First-principles data

When NdPaO4 (R-3m) is calculated with DFT (r2SCAN), the electron eff. mass (ab plane) is 2.9 mₑ and the effective mass of electrons along the crystallographic c axis is 4.4 mₑ.

When monoclinic LiBi$_{4}$Nb$_{3}$O$_{14}$ (C2/c) is calculated with DFT (r2SCAN), the effective mass m$_{n}$* for electrons 4° away from the a axis is 2.3 mₑ, the electron m* at 4° relative to the a–b plane normal is 3.5 mₑ and the electron effective mass along b is 7.7 mₑ.

We ran r2SCAN+rVV10 on triclinic CaAsSe$_{3}$ (P1) and found that its effective electron mass along a direction 10° from [010] is 0.28 mₑ, its m$_{e}$* at 19° from c is 0.74 mₑ and its electron effective mass at 19° from the normal to the bc plane is 6.3 mₑ.

When tetragonal ZnMnSi$_{4}$O$_{10}$ (P4/ncc) is calculated with r2SCAN+U, the electron eff. mass (ab plane) is 0.57 mₑ and the effective mass of electrons along the crystallographic c axis is 0.53 mₑ.